KZnP, (11-20) film, about 10 Å thick (on the ordered crystal's own axes), with Na for the outermost K
functional: HSE06
calculated direct gap E$_{g}$,dir: 1.925 eV

Ba$_{2}$SiSe$_{2}$S$_{2}$ (P2$_{1}$/m, no. 11)
functional: MACE-MPA-0 (machine-learned potential)
E$_{form}$: -1.5 eV atom⁻¹

D019 Rh$_{3}$Mo (P6$_{3}$/mmc, no. 194)
functional: HSE06
remark: doubtful: it includes the strain energy of another functional's geometry
E$_{form}$: -0.3 eV atom⁻¹

SnAu$_{4}$SiSb$_{2}$ (Imma, no. 74)
functional: r2SCAN-L
remark: doubtful: it includes the strain energy of another functional's geometry
E$_{form}$: 0.1 eV atom⁻¹